DFT results

## β-lithium orthotantalate, W_{Ta} defect
r2SCAN with HSE06 band edges results
FWHM at room temperature of the luminescence from hole capture by a centre of charge 0: 0.78 eV

## double perovskite Sr2DyNbO6, W_{Nb} defect
r2SCAN with HSE06 band edges results
FWHM at room temperature of the luminescence from hole capture by a centre of charge 0: 0.67 eV

## gamma-gallium(II) selenide [R3m], V_{Se} defect, position 3a, x/a = 0, y/b = 0, z/c = 0.48
DD-RSH-CAM results
remark: further charges may be stable
FWHM at room temperature of the luminescence from hole capture by a centre of charge -1: 0.37 eV

## Y6WO12 [R-3], W_{Y} defect
r2SCAN with HSE06 band edges results
FWHM at room temperature of the luminescence from hole capture by a centre of charge +2: 0.69 eV